Task: estimate the PBEsol+DMFT result for ordered Ba₀.₅Ca₀.₅RuO₃ (Pmn2₁).
Answer: max. long-lived d moment (PM state) 1.156 Bohr magnetons, maximum equal-time d-shell moment 1.838 Bohr magnetons and mass enhancement m*/m 2.404

Task: estimate the PBEsol+DMFT result for FePt<sub>2</sub>V(100) surface (Pmmn) (film thickness 4.3 Å).
Answer: max. long-lived d moment (PM state) 2.490 Bohr magnetons and maximum equal-time d-shell moment 2.736 Bohr magnetons

Q: What does PBEsol+DMFT give for a substitutional Bi impurity at the Mn site (Bi<sub>Mn</sub>) in F<sub>3</sub>InMn (P-1) (1 out of 6) (remark: not the ground state)?
A: The max. long-lived d moment (PM state) is 4.916 Bohr magnetons and the maximum equal-time d-shell moment is 4.925 Bohr magnetons.

Q: What does PBEsol+DMFT give for Co substituting for Ni in Ru2PtNiAl4 (P4/mmm) (1 in 4)?
A: The max. long-lived d moment (PM state) is 0.304 Bohr magnetons and the maximum equal-time d-shell moment is 1.376 Bohr magnetons.

Q: What does PBEsol+DMFT give for Co<sub>3</sub>Si (Cmcm)?
A: The max. long-lived d moment (PM state) is 0.878 Bohr magnetons, the maximum equal-time d-shell moment is 1.611 Bohr magnetons and the mass enhancement m*/m is 2.046.

Task: estimate the PBEsol+DMFT result for a substitutional W impurity at the Co site (W<sub>Co</sub>) in AlCoMn<sub>2</sub> (F-43m) (12.5% W doping).
Answer: max. long-lived d moment (PM state) 3.240 Bohr magnetons and maximum equal-time d-shell moment 3.475 Bohr magnetons

Task: estimate the PBEsol+DMFT result for the point defect B_C in C4 Co1 Li1 O4 (No. 215) (12.5% B-doped).
Answer: max. long-lived d moment (PM state) 0.371 Bohr magnetons and maximum equal-time d-shell moment 1.321 Bohr magnetons

Task: estimate the PBEsol+DMFT result for Co<sub>3</sub>MnSe<sub>4</sub> (P-43m).
Answer: max. long-lived d moment (PM state) 3.678 Bohr magnetons and maximum equal-time d-shell moment 3.848 Bohr magnetons

Q: What does PBEsol+DMFT give for the (100) surface of TbRh2Ge2 (I4/mmm) (6.1 Å film)?
A: The max. long-lived d moment (PM state) is 0.062 Bohr magnetons, the maximum equal-time d-shell moment is 1.193 Bohr magnetons and the mass enhancement m*/m is 1.056.

Task: estimate the PBEsol+DMFT result for a substitutional Cr impurity at the Mo site (Cr<sub>Mo</sub>) in Ba<sub>2</sub>MoNbO<sub>6</sub> (Fm-3m) (1 out of 4).
Answer: max. long-lived d moment (PM state) 2.916 Bohr magnetons and maximum equal-time d-shell moment 3.053 Bohr magnetons

Task: estimate the PBEsol+DMFT result for CuNi<sub>3</sub>(010) surface (C2/m) (film thickness 3.7 Å).
Answer: max. long-lived d moment (PM state) 0.663 Bohr magnetons, maximum equal-time d-shell moment 1.026 Bohr magnetons and mass enhancement m*/m 3.951

Task: estimate the PBEsol+DMFT result for a thin (0001)-oriented layer of Co<sub>4</sub>Fe (~8 Å slab cut parallel to {111} of the cubic parent structure, with Mn occupying the outermost Co sites).
Answer: max. long-lived d moment (PM state) 3.950 Bohr magnetons and maximum equal-time d-shell moment 4.032 Bohr magnetons